Computed values

Calculations on a substitutional Pd impurity at the Co site (site 4 of 6) in trigonal Co3Ru2 in No. 156 (16.7% Pd doping) with GGA-PBEsol yield a mean density of states in a window of roughly ±0.4 eV centred on EF of 1.042 states/eV per atom, a spin polarisation near the Fermi level of -21.33 %, a total spin magnetic moment of the cell of 7.644 μ_B and a largest atomic spin magnetic moment of 1.828 μ_B.
With rVV10, we obtain for a substitutional Mg impurity at the Bi site (site 2 of 2) in monoclinic Bi2SrO4 in No. 12 (1 of 8 replaced) a total spin magnetic moment of the cell of 1 μ_B and a largest atomic spin magnetic moment of 0.632 μ_B.
With r²SCAN, we obtain for K5PdO2Br in P4/mmm a lattice constant a of 5.248 Å and a c lattice constant of 9.146 Å.
Calculations on rhombohedral LuNaPo2 in No. 166 with GGA-PBEsol yield a V/N of 32.1 Å3/atom.
Calculations on tetragonal Co2RhTi in No. 123 with r2SCAN+rVV10 yield a mean density of states in a window of roughly ±0.4 eV centred on EF of 1.101 states/eV per atom.
Calculations on the (010) surface of BaZnGa in Pnma (7.3 Å film) with vdW-DF-cx yield a workfunction of 2.11 eV.
With DFT-LDA, we obtain for Hf3Nb3CoSb2 in P-62m a ΔHf of -0.35 eV per atom.
With r2SCAN+D3(BJ), we obtain for a substitutional Ta impurity at the Zr site in orthorhombic ZrGeSSe3 in No. 36 (1 of 6 replaced) a lattice constant a of 3.668 Å, a b of 14.87 Å, a c lattice constant of 10.41 Å, an average distance from the impurity site to the 8 nearest atoms of 2.674 Å and a volumetric strain based on volume per atom of -1.086 %.